Calculated properties

Task: estimate the HSE06 on r2SCAN+rVV10 geometries result for Si in place of Hf at the 180° domain wall on (100) in polar orthorhombic (Pca21) HfO2 (with the tetragonal pattern kept and the polar layers in register, charge 0, defect at (0.5, 0, 0.5) of the non-polar parent's cell, one defect per 51 Å² of wall, wall moving with oxygen staying in its cation tetrahedron) (remark: not checked against measurements; depends on the cell's width).
Answer: domain-wall motion barrier without the defect, for the same wall area 0.337 eV